## rhombohedral Mg₃CdTe₃S (space group #160)
HSE06+D3 results
magnetic moment: 0.00 μB/atom

## trigonal Zn₂AuScO₄ (space group #164)
r2SCAN results
formation energy from the elements: -2.03 eV per atom

## monoclinic Lu₂AgO₃(OH) (space group #11), (001) facet, against: InP
HSE06, as a correction to r²SCAN results
ionisation energy calculated with HSE06: 5.80 eV
E_vac − E_C (HSE06): 1.70 eV

## trigonal Si₇C₇F (space group #164), gap: HSE06
the Bethe-Salpeter equation (on r²SCAN's bands) results
E_b^BSE (lowest singlet exciton): 0.253 eV
E(first non-dark singlet) − E(S_1): 43 meV
exciton singlet–triplet splitting: 17.6 meV

## KSr2Hf2TiON5 (space group P4/nmm)
r2SCAN results
computed electronic band gap: 1.31 eV

## orthorhombic BaTe₃O₉ (space group #62)
HSE06 results
magnetic moment: 0.00 μB/atom

## cubic Pb₂Pa₂O₇ (space group #227), (111) facet
r²SCAN+rVV10 results
remark: may be polar
surface formation energy: 1.36 J m⁻²

## orthorhombic AgTaMoS₄ (space group #63)
r2SCAN results
magnetic moment: 0.00 μB/atom

## hexagonal Ta₂WN₃ (space group #189)
r2SCAN results
rigidity modulus: 151 GPa
Young's modulus of elasticity: 394 GPa

## CuGe (space group P213)
r2SCAN results
magnetic moment: 0.00 μB/atom

## tetragonal Ba₃LaZr₄Sb₄ (space group #129)
r2SCAN results
remark: the magnetic order is undecided
magnetic moment: 0.05 μB/atom

## hexagonal CaNi₃O₆ (space group #176)
r²SCAN+U results
bulk modulus K: 120 GPa

## Mg8OsAu8Sn10 (space group I-4m2)
PBEsol results
formation energy from the elements: -0.36 eV per atom

## trigonal Ta₆BCN (space group #149)
r2SCAN results
volume per atom: 13.9 Å3/atom

## Tl2W2O7 (space group P21/c), (010) surface
r²SCAN+U+rVV10 results
surface formation energy: 0.32 J m⁻²

## monoclinic La₂Ce₄O₁₁ (space group #12)
r2SCAN results
bulk modulus K: 154 GPa

## rhombohedral TiTa₄N₅ (space group #166), (011̄2) facet
r2SCAN results
electron work function: 3.92 eV

## triclinic La₄RuW₅O₂₄ (space group #1)
HSE06 results
remark: the magnetic order is undecided
magnetic moment: 0.06 μB/atom

## tetragonal ZnB₂O₄ (zinc metaborate) (space group #82), spin polarization neglected
r²SCAN+U results
bulk modulus K: 201 GPa

## orthorhombic BaTh₂N₃F (space group #62)
r²SCAN+rVV10 results
formation energy from the elements: -2.15 eV per atom

## monoclinic SrTi₂Ta₄N₁₀ (space group #8)
r2SCAN results
volume per atom: 12.5 Å3/atom

## orthorhombic Ho₂MgGeO₆ (space group #29)
HSE06 results
remark: 4f moments left out
magnetic moment: 0.00 μB/atom

## TlSc(AsO4)2 (space group I-4m2)
r²SCAN+rVV10 results
volume per atom: 12.2 Å3/atom

## trigonal BeGaAlSbAsTe (space group #156)
G0W0@r²SCAN (with r²SCAN's spin-orbit coupling added) results
computed E_g^dir (G0W0+SOC): 1.19 eV
computed E_g,dir − E_g (G0W0+SOC): 0.00 eV

## NaTaN2 (space group Pna21)
r²SCAN+rVV10 results
volume per atom: 15.3 Å3/atom

## hexagonal W₂RuN (space group #187)
r2SCAN results
bulk modulus K: 364 GPa

## tetragonal CsNbTeO₆ (space group #91)
HSE06 results
magnetic moment: 0.00 μB/atom

## cubic ScCu₄In (space group #216)
LDA results
rigidity modulus: 73 GPa
Young's modulus of elasticity: 187 GPa

## KCo2P2 (space group I4/mmm)
r2SCAN results
rigidity modulus: 44 GPa
Young's modulus of elasticity: 107 GPa

## BiAsO3 (space group P2/c), (101) surface
r2SCAN results
surface formation energy: 0.07 J m⁻²

## monoclinic Li₃₁Zr₁₆N₃₁ (space group #8)
r2SCAN results
rigidity modulus: 113 GPa
Young's modulus of elasticity: 267 GPa

## hexagonal LaPtP (space group #187)
r2SCAN results
rigidity modulus: 48 GPa
Young's modulus of elasticity: 127 GPa